Task: estimate the r2SCAN, harmonic result for Sc2PtZn [Fm-3m].
Answer: lowest optical phonon at Γ (negative if imaginary) by r2SCAN 71 cm⁻¹, highest phonon at Γ without the LO shift by r2SCAN 242 cm⁻¹, lowest phonon among the waves that double the cell (negative if imaginary) by r2SCAN 32 cm⁻¹, most imaginary phonon (negative, or 0 if there is none) by r2SCAN 0 cm⁻¹, top of the phonon spectrum by r2SCAN 287 cm⁻¹ and mean phonon frequency by r2SCAN 146 cm⁻¹

Q: What does r2SCAN, harmonic give for HfInNSc [P-6m2, no. 187]?
A: The lowest optical phonon at Γ (negative if imaginary) by r2SCAN is 57 cm⁻¹, the highest phonon at Γ without the LO shift by r2SCAN is 519 cm⁻¹, the lowest phonon among the waves that double the cell (negative if imaginary) by r2SCAN is 31 cm⁻¹, the most imaginary phonon (negative, or 0 if there is none) by r2SCAN is 0 cm⁻¹, the top of the phonon spectrum by r2SCAN is 527 cm⁻¹ and the mean phonon frequency by r2SCAN is 247 cm⁻¹.

Task: estimate the r2SCAN, harmonic result for Ge3Mo2Ti3 [P6_3/mcm, no. 193].
Answer: lowest optical phonon at Γ (negative if imaginary) by r2SCAN 82 cm⁻¹, highest phonon at Γ without the LO shift by r2SCAN 333 cm⁻¹, lowest phonon among the waves that double the cell (negative if imaginary) by r2SCAN 33 cm⁻¹, most imaginary phonon (negative, or 0 if there is none) by r2SCAN 0 cm⁻¹, top of the phonon spectrum by r2SCAN 334 cm⁻¹ and mean phonon frequency by r2SCAN 200 cm⁻¹

Q: What does r2SCAN+rVV10, harmonic give for AgBa2Bi [Fm-3m, no. 225] (element: Ag)?
A: The lowest optical phonon at Γ (negative if imaginary) by r2SCAN is 53 cm⁻¹, the highest phonon at Γ without the LO shift by r2SCAN is 85 cm⁻¹, the lowest phonon among the waves that double the cell (negative if imaginary) by r2SCAN is 31 cm⁻¹, the most imaginary phonon (negative, or 0 if there is none) by r2SCAN is 0 cm⁻¹, the top of the phonon spectrum by r2SCAN is 105 cm⁻¹ and the mean phonon frequency by r2SCAN is 63 cm⁻¹.

Q: What does harmonic phonons (r2SCAN, with PBEsol+U's Born charges) give for CoS2Zn [P-4m2, no. 115]?
A: The lowest optical phonon at Γ (negative if imaginary) by r2SCAN is 104 cm⁻¹, the highest phonon at Γ without the LO shift by r2SCAN is 337 cm⁻¹, the lowest phonon among the waves that double the cell (negative if imaginary) by r2SCAN is 72 cm⁻¹, the most imaginary phonon (negative, or 0 if there is none) by r2SCAN is 0 cm⁻¹, the top of the phonon spectrum by r2SCAN is 356 cm⁻¹ and the mean phonon frequency by r2SCAN is 224 cm⁻¹.

Task: estimate the r2SCAN+rVV10, harmonic result for F8SSi [Cmm2, no. 35] (remark: relaxed again to a volume 12% smaller than its try's).
Answer: lowest optical phonon at Γ (negative if imaginary) by r2SCAN 12 cm⁻¹, highest phonon at Γ without the LO shift by r2SCAN 1012 cm⁻¹, lowest phonon among the waves that double the cell (negative if imaginary) by r2SCAN -46 cm⁻¹, most imaginary phonon (negative, or 0 if there is none) by r2SCAN -46 cm⁻¹ and top of the phonon spectrum by r2SCAN 1046 cm⁻¹

Q: What does r2SCAN, harmonic give for AgHfIr2Mg2 [P4/mmm, no. 123]?
A: The lowest optical phonon at Γ (negative if imaginary) by r2SCAN is 78 cm⁻¹, the highest phonon at Γ without the LO shift by r2SCAN is 293 cm⁻¹, the lowest phonon among the waves that double the cell (negative if imaginary) by r2SCAN is 34 cm⁻¹, the most imaginary phonon (negative, or 0 if there is none) by r2SCAN is 0 cm⁻¹, the top of the phonon spectrum by r2SCAN is 301 cm⁻¹ and the mean phonon frequency by r2SCAN is 161 cm⁻¹.

Q: What does r2SCAN+rVV10, harmonic give for Ca5RhSm2 [R-3m, no. 166]?
A: The lowest optical phonon at Γ (negative if imaginary) by r2SCAN is 14 cm⁻¹, the highest phonon at Γ without the LO shift by r2SCAN is 159 cm⁻¹, the lowest phonon among the waves that double the cell (negative if imaginary) by r2SCAN is 5 cm⁻¹, the most imaginary phonon (negative, or 0 if there is none) by r2SCAN is 0 cm⁻¹, the top of the phonon spectrum by r2SCAN is 171 cm⁻¹ and the mean phonon frequency by r2SCAN is 107 cm⁻¹.

Q: What does r2SCAN, harmonic give for AlBi4Cs4Ga [P2_1/m, no. 11] (element: Cs)?
A: The lowest optical phonon at Γ (negative if imaginary) by r2SCAN is 22 cm⁻¹, the highest phonon at Γ without the LO shift by r2SCAN is 325 cm⁻¹, the lowest phonon among the waves that double the cell (negative if imaginary) by r2SCAN is 13 cm⁻¹, the most imaginary phonon (negative, or 0 if there is none) by r2SCAN is 0 cm⁻¹, the top of the phonon spectrum by r2SCAN is 326 cm⁻¹ and the mean phonon frequency by r2SCAN is 83 cm⁻¹.

Task: estimate the r2SCAN, harmonic result for ScW2C3 [P63/mmc].
Answer: lowest optical phonon at Γ (negative if imaginary) by r2SCAN 64 cm⁻¹, highest phonon at Γ without the LO shift by r2SCAN 749 cm⁻¹, lowest phonon among the waves that double the cell (negative if imaginary) by r2SCAN 38 cm⁻¹, most imaginary phonon (negative, or 0 if there is none) by r2SCAN 0 cm⁻¹, top of the phonon spectrum by r2SCAN 749 cm⁻¹ and mean phonon frequency by r2SCAN 413 cm⁻¹

Q: What does r2SCAN, harmonic give for ordered Mg0.5Zn0.5S [P-4m2, no. 115]?
A: The lowest optical phonon at Γ (negative if imaginary) by r2SCAN is 109 cm⁻¹, the highest phonon at Γ without the LO shift by r2SCAN is 351 cm⁻¹, the lowest phonon among the waves that double the cell (negative if imaginary) by r2SCAN is 67 cm⁻¹, the most imaginary phonon (negative, or 0 if there is none) by r2SCAN is 0 cm⁻¹, the top of the phonon spectrum by r2SCAN is 424 cm⁻¹ and the mean phonon frequency by r2SCAN is 231 cm⁻¹.

Q: What does harmonic phonons (r2SCAN, with PBEsol+U's Born charges) give for CaMnSiS4 [I222]?
A: The lowest optical phonon at Γ (negative if imaginary) by r2SCAN is 76 cm⁻¹, the highest phonon at Γ without the LO shift by r2SCAN is 523 cm⁻¹, the lowest phonon among the waves that double the cell (negative if imaginary) by r2SCAN is -28 cm⁻¹, the most imaginary phonon (negative, or 0 if there is none) by r2SCAN is -28 cm⁻¹ and the top of the phonon spectrum by r2SCAN is 550 cm⁻¹.

Q: What does r2SCAN, harmonic give for FOY [C2/c, no. 15]?
A: The lowest optical phonon at Γ (negative if imaginary) by r2SCAN is 67 cm⁻¹, the highest phonon at Γ without the LO shift by r2SCAN is 637 cm⁻¹, the lowest phonon among the waves that double the cell (negative if imaginary) by r2SCAN is 52 cm⁻¹, the most imaginary phonon (negative, or 0 if there is none) by r2SCAN is 0 cm⁻¹, the top of the phonon spectrum by r2SCAN is 647 cm⁻¹ and the mean phonon frequency by r2SCAN is 298 cm⁻¹.

Q: What does r2SCAN, harmonic give for H2Ni11Ti3 [Cmmm, no. 65]?
A: The lowest optical phonon at Γ (negative if imaginary) by r2SCAN is 94 cm⁻¹, the highest phonon at Γ without the LO shift by r2SCAN is 825 cm⁻¹, the lowest phonon among the waves that double the cell (negative if imaginary) by r2SCAN is 48 cm⁻¹, the most imaginary phonon (negative, or 0 if there is none) by r2SCAN is 0 cm⁻¹, the top of the phonon spectrum by r2SCAN is 870 cm⁻¹ and the mean phonon frequency by r2SCAN is 274 cm⁻¹.

Q: What does r2SCAN, harmonic give for RbTe2O6 [C2/m]?
A: The lowest optical phonon at Γ (negative if imaginary) by r2SCAN is 36 cm⁻¹, the highest phonon at Γ without the LO shift by r2SCAN is 839 cm⁻¹, the lowest phonon among the waves that double the cell (negative if imaginary) by r2SCAN is 24 cm⁻¹, the most imaginary phonon (negative, or 0 if there is none) by r2SCAN is 0 cm⁻¹, the top of the phonon spectrum by r2SCAN is 847 cm⁻¹ and the mean phonon frequency by r2SCAN is 338 cm⁻¹.

Task: estimate the r2SCAN+rVV10, harmonic result for Br2Hg [R-3m, no. 166].
Answer: lowest optical phonon at Γ (negative if imaginary) by r2SCAN 39 cm⁻¹, highest phonon at Γ without the LO shift by r2SCAN 143 cm⁻¹, lowest phonon among the waves that double the cell (negative if imaginary) by r2SCAN 17 cm⁻¹, most imaginary phonon (negative, or 0 if there is none) by r2SCAN 0 cm⁻¹, top of the phonon spectrum by r2SCAN 151 cm⁻¹ and mean phonon frequency by r2SCAN 85 cm⁻¹

Q: What does r2SCAN, harmonic give for Ba2LaAuO6 [R-3] (element: Au)?
A: The lowest optical phonon at Γ (negative if imaginary) by r2SCAN is 33 cm⁻¹, the highest phonon at Γ without the LO shift by r2SCAN is 687 cm⁻¹, the lowest phonon among the waves that double the cell (negative if imaginary) by r2SCAN is 54 cm⁻¹, the most imaginary phonon (negative, or 0 if there is none) by r2SCAN is 0 cm⁻¹, the top of the phonon spectrum by r2SCAN is 720 cm⁻¹ and the mean phonon frequency by r2SCAN is 276 cm⁻¹.

Q: What does r2SCAN, harmonic give for Au [I-43d]?
A: The lowest optical phonon at Γ (negative if imaginary) by r2SCAN is 31 cm⁻¹, the highest phonon at Γ without the LO shift by r2SCAN is 141 cm⁻¹, the lowest phonon among the waves that double the cell (negative if imaginary) by r2SCAN is 32 cm⁻¹, the most imaginary phonon (negative, or 0 if there is none) by r2SCAN is 0 cm⁻¹, the top of the phonon spectrum by r2SCAN is 141 cm⁻¹ and the mean phonon frequency by r2SCAN is 82 cm⁻¹.

Task: estimate the r2SCAN, harmonic result for C2NbZr [P4/nmm, no. 129].
Answer: lowest optical phonon at Γ (negative if imaginary) by r2SCAN 151 cm⁻¹, highest phonon at Γ without the LO shift by r2SCAN 602 cm⁻¹, lowest phonon among the waves that double the cell (negative if imaginary) by r2SCAN 60 cm⁻¹, most imaginary phonon (negative, or 0 if there is none) by r2SCAN 0 cm⁻¹, top of the phonon spectrum by r2SCAN 692 cm⁻¹ and mean phonon frequency by r2SCAN 367 cm⁻¹

Q: What does r2SCAN, harmonic give for Al2Ca2Dy2NiO11Sr2 [C2/m, no. 12]?
A: The lowest optical phonon at Γ (negative if imaginary) by r2SCAN is 91 cm⁻¹, the highest phonon at Γ without the LO shift by r2SCAN is 868 cm⁻¹, the lowest phonon among the waves that double the cell (negative if imaginary) by r2SCAN is 38 cm⁻¹, the most imaginary phonon (negative, or 0 if there is none) by r2SCAN is 0 cm⁻¹, the top of the phonon spectrum by r2SCAN is 900 cm⁻¹ and the mean phonon frequency by r2SCAN is 342 cm⁻¹.

Q: What does r2SCAN, harmonic give for Na4OPd2 [P4/nmm, no. 129]?
A: The lowest optical phonon at Γ (negative if imaginary) by r2SCAN is 44 cm⁻¹, the highest phonon at Γ without the LO shift by r2SCAN is 373 cm⁻¹, the lowest phonon among the waves that double the cell (negative if imaginary) by r2SCAN is 21 cm⁻¹, the most imaginary phonon (negative, or 0 if there is none) by r2SCAN is 0 cm⁻¹, the top of the phonon spectrum by r2SCAN is 373 cm⁻¹ and the mean phonon frequency by r2SCAN is 176 cm⁻¹.

Task: estimate the r2SCAN, harmonic result for α-N5P3 [C2/c, no. 15].
Answer: lowest optical phonon at Γ (negative if imaginary) by r2SCAN 58 cm⁻¹, highest phonon at Γ without the LO shift by r2SCAN 1406 cm⁻¹, lowest phonon among the waves that double the cell (negative if imaginary) by r2SCAN 50 cm⁻¹, most imaginary phonon (negative, or 0 if there is none) by r2SCAN 0 cm⁻¹, top of the phonon spectrum by r2SCAN 1537 cm⁻¹ and mean phonon frequency by r2SCAN 640 cm⁻¹

Task: estimate the r2SCAN, harmonic result for B4Y [P4/mbm, no. 127] (element: Y).
Answer: lowest optical phonon at Γ (negative if imaginary) by r2SCAN 136 cm⁻¹, highest phonon at Γ without the LO shift by r2SCAN 1232 cm⁻¹, lowest phonon among the waves that double the cell (negative if imaginary) by r2SCAN 105 cm⁻¹, most imaginary phonon (negative, or 0 if there is none) by r2SCAN 0 cm⁻¹, top of the phonon spectrum by r2SCAN 1232 cm⁻¹ and mean phonon frequency by r2SCAN 567 cm⁻¹

Q: What does r2SCAN+rVV10, harmonic give for NF3 [R3m]?
A: The lowest optical phonon at Γ (negative if imaginary) by r2SCAN is 43 cm⁻¹, the highest phonon at Γ without the LO shift by r2SCAN is 1044 cm⁻¹, the lowest phonon among the waves that double the cell (negative if imaginary) by r2SCAN is -29 cm⁻¹, the most imaginary phonon (negative, or 0 if there is none) by r2SCAN is -29 cm⁻¹ and the top of the phonon spectrum by r2SCAN is 1060 cm⁻¹.